First-principles data

crystal, case, method, remark, result
gas-phase reaction Si(CH3)2(N(CH3)2)2 + SiF(OH)(OSiH3)2 → Si(CH3)2(N(CH3)2)(OSiF(OSiH3)2) + HN(CH3)2, second reactant: a molecular model of a silanol beside a fluoride; surface modeled: silica, transition-state theory with Eckart tunneling on ωB97M-V//ωB97X-D3(BJ), "not checked against measurements; part of the path wasn't followed, so the barrier may be higher", common logarithm of the high-pressure limiting rate coefficient in cm³ molecule⁻¹ s⁻¹ at 100 °C -21.1; common logarithm of the high-pressure limiting rate coefficient in cm³ molecule⁻¹ s⁻¹ at 200 °C -20.5; common logarithm of the high-pressure limiting rate coefficient in cm³ molecule⁻¹ s⁻¹ at 300 °C -20.1; common logarithm of the high-pressure limiting rate coefficient in cm³ molecule⁻¹ s⁻¹ at 400 °C -19.8
Ge, "substitutional ruthenium (RuGe), net spin 0 μB at charge 0 and 1 μB at charge -1", DFT-HSE06, -, ε(0/-) − Ev 0.76 eV; Ec − ε(0/-) 0.04 eV
the Si vacancy on Ni/Si-terminated L12 Ni3Si(110), "ideal cut, lowest-energy termination", RPBE, the same calculation in r2SCAN missed its lab check on pure metals' adatoms; a lower path may exist; uses lower magnetic states in which it wasn't relaxed, "migration barrier along [001] 1.57 eV; Arrhenius activation energy for diffusion (formation + migration) in direction [001], stoichiometric material at 300 °C 2.34 eV"
pristine NiAl (110) facet, "surface Al atom (bonded to 6 Ni and 3 Al, and to 2 O of the adsorbate; 0.1 Å above the adsorbate-free surface's top heavy atom) beside reacted H2O2 (split into 2 × OH (on Al and Ni)), coverage 1.08 per nm²", RPBE ΔSCF on r2SCAN+rVV10 geometries, "its lab check passed, but had no case like this; its calibration, in a metal, may not carry over; other products may be lower", Al 2p3/2 XPS peak position on a Fermi-referenced binding-energy scale calibrated with one measured line 73.61 eV